First-principles data

[transition-state theory on optB88-vdW//r²SCAN+rVV10 (no better than guessing on published processes)] pristine Ru(0001) against a methylated amorphous SiO2 model of SiOCH bearing 2.8 Si-CH3 and 1.4 OH groups per nm², initial uptake of tricarbonyl(1,3-cyclohexadiene)ruthenium after the inhibitor butanal (100 Pa; a full layer wherever it stays), precursor gas at 10 Pa (remark: r2SCAN+rVV10 missed its lab check on sticking probabilities; first steps on ideal surfaces, not a film's selectivity; one patch of a glass that a learned potential made; the limits are for a further step that takes 1 s or no time; the slab may have a lower form; this approach missed its lab check on selectivity; uptake on Ru(0001) may be too high): lower bound on the uptake rate on Ru(0001) relative to that on SiOCH at 150 °C, as log10 = 0.1, lower bound on the uptake rate on Ru(0001) relative to that on SiOCH at 250 °C, as log10 = -0.2, lower bound on the uptake rate on Ru(0001) relative to that on SiOCH at 350 °C, as log10 = -0.4, upper limit of log10 of the uptake rate on Ru(0001) over that on SiOCH at 150 °C = 1.7, upper limit of log10 of the uptake rate on Ru(0001) over that on SiOCH at 250 °C = 1.7, upper limit of log10 of the uptake rate on Ru(0001) over that on SiOCH at 350 °C = 1.0